crystal & space group & case & functional & surface energy γ [J m⁻²] \\
\hline
(110) SrPdTe surface & I4$_{1}$md, no. 109 & 9.4 Å thin film & r2SCAN & 0.55 \\